[r²SCAN] Rh (space group Fm-3m, #225), under (110)[001] shear, all other stress components relaxed (remark: run without spin, though a magnetic state lies lower at the highest stress; past the first instability in r2SCAN): bond length d of the most stretched Rh–Rh pair at a shear strain of 31.5% = 3.123 Å